Computed values

When Al0.53Ta0.47O1.97 glass is calculated with r2SCAN+rVV10 (remark: a learned potential made the glass), the volumetric mass density is 5.840 g/cc, the elastic modulus (E) is 111.022 GPa, the average cation coordination number is 5.088, the bond length averaged over all bonds is 1.890 Å and the formation energy per atom is -3.099 eV atom⁻¹.
When Si0.56Al0.3B0.14O1.78 glass is calculated with r2SCAN+rVV10 (remark: a learned potential made the glass), the density d is 2.37 g/cc.
We ran r2SCAN+rVV10 on silicon aluminum boron oxynitride glass (Si0.73Al0.2B0.07O0.493N0.915) (remark: a learned potential made the glass) and found that its volumetric mass density is 2.884 g/cc, its elastic modulus (E) is 188.239 GPa, its average cation coordination number is 3.968, its bond length averaged over all bonds is 1.724 Å and its formation energy per atom is -1.677 eV atom⁻¹.
When silicon lanthanum titanium oxynitride glass (Si0.49La0.42Ti0.09O0.971N0.546) is calculated with a learned potential, the volumetric mass density is 4.624 g/cc, the atom density is 70.369 atoms/nm³ and the average cation coordination number is 5.448.
When amorphous Hf55Y45 oxide is calculated with r2SCAN+rVV10 (remark: a learned potential made the glass), the volumetric mass density is 7.702 g/cc, the elastic modulus (E) is 132.148 GPa, the average cation coordination number is 6.477, the bond length averaged over all bonds is 2.201 Å and the formation energy per atom is -3.808 eV atom⁻¹.
When amorphous Si56Ca44 oxynitride with 18% N is calculated with r2SCAN+rVV10 (remark: a learned potential made the glass), the density d is 2.85 g/cc.
We ran r2SCAN+rVV10 on Ta0.59Nb0.36Ba0.05O2.42 glass (remark: a learned potential made the glass) and found that its volumetric mass density is 6.311 g/cc, its elastic modulus (E) is 85.047 GPa, its average cation coordination number is 5.853, its bond length averaged over all bonds is 2.035 Å and its formation energy per atom is -2.981 eV atom⁻¹.
We ran r2SCAN+rVV10 on S0.5Te0.34Ge0.16 glass (remark: a learned potential made the glass) and found that its density d is 3.89 g/cc.
We ran r2SCAN+rVV10 on Te0.72In0.2As0.08 glass (remark: a learned potential made the glass) and found that its volumetric mass density is 5.722 g/cc, its elastic modulus (E) is 22.571 GPa, its mean coordination number (MCN) is 2.890, its bond length averaged over all bonds is 2.830 Å and its formation energy per atom is -0.100 eV atom⁻¹.
We ran r2SCAN+rVV10 on As0.34Se0.23S0.22Ag0.21 glass (remark: a learned potential made the glass) and found that its density d is 5.16 g/cc.
We ran r2SCAN+rVV10 on silicon magnesium oxynitride glass (Si0.81Mg0.19O0.417N0.929) (remark: a learned potential made the glass) and found that its density d is 2.93 g/cc.
We ran r2SCAN+rVV10 on GaSnInOx glass (Ga:Sn:In = 40:33:27) (remark: a learned potential made the glass) and found that its density d is 6.20 g/cc.